{"formula": "wurtzite AlP", "sg": "P63mc", "xc": "PBEsol", "remark": "without LO-TO splitting", "highest zone-center phonon frequency [cm-1]": 434}
{"formula": "Na3VO4 (trisodium orthovanadate)", "sg": "I-42m", "case": "(001) plane strained biaxially by +0.8%", "xc": "PBEsol", "volume [Å³/atom]": 15}
{"formula": "Pb8S7Se", "sg": "P2/m", "case": "(001) plane strained biaxially by +1.5%", "xc": "r²SCAN", "lattice constant a [Å]": 7.461, "lattice constant b [Å]": 4.307, "lattice constant c [Å]": 13.87, "density [g/cm³]": 7.429, "mean distance to the nearest neighbour [Å]": 3.004, "shortest distance from S to its first shell of neighbours [Å]": 2.993}
{"formula": "alpha-Zr", "sg": "P63/mmc", "xc": "PBEsol", "density of states within about 0.2 eV of the Fermi level [states/eV per atom]": 1.022, "mean Fermi velocity [10⁵ m/s]": 3.340, "Drude plasma energy (mean over directions) [eV]": 4.143, "Drude plasma energy (in the basal plane) [eV]": 3.963, "Drude plasma energy (along c) [eV]": 4.482, "resistivity times mean free path, ρλ (mean over directions) [10⁻¹⁶ Ω m²]": 12.48}